{"compound": "adsorbed Re2 cluster on otherwise adsorbate-free wurtzite ZnO(10-10)", "system": "lowest heaped or upright form", "method": "r2SCAN+rVV10", "shortest Re-Re bond length in the cluster [Å]": 2.14, "min. distance to a surface oxygen atom [Å]": 2.18, "sum of the Bader charges of the cluster atoms [e]": 0.63, "cluster-projected net spin moment, Hirshfeld scheme [μ_B]": 1.8, "E_adh, frozen free-cluster reference (positive = bound) [eV]": 3.96}
{"compound": "Re_4/TaC(100) (clean surface)", "system": "lowest flat-lying form", "method": "r2SCAN+rVV10", "shortest Re-Re bond length in the cluster [Å]": 2.43, "min. distance to a surface carbon atom [Å]": 1.99, "sum of the Bader charges of the cluster atoms [e]": -0.11, "cluster-projected net spin moment, Hirshfeld scheme [μ_B]": 2.8, "E_adh, frozen free-cluster reference (positive = bound) [eV]": 13.91}
{"compound": "a 3-atom Re cluster on bare θ-TaN(0001), ending in Ta", "system": "lowest flat-lying form", "method": "DFT (PBEsol)", "shortest Re-Re bond length in the cluster [Å]": 2.42, "min. distance to a surface tantalum atom [Å]": 2.48, "sum of the Bader charges of the cluster atoms [e]": -1.81, "cluster-projected net spin moment, Hirshfeld scheme [μ_B]": 0.0, "E_adh, frozen free-cluster reference (positive = bound) [eV]": 16.55}
{"compound": "a 2-atom Re cluster on Ag(111)", "system": "lowest flat-lying form", "method": "r2SCAN+rVV10", "shortest Re-Re bond length in the cluster [Å]": 2.16, "min. distance to a surface silver atom [Å]": 2.71, "sum of the Bader charges of the cluster atoms [e]": 0.26, "cluster-projected net spin moment, Hirshfeld scheme [μ_B]": 0.4, "E_adh, frozen free-cluster reference (positive = bound) [eV]": 4.12}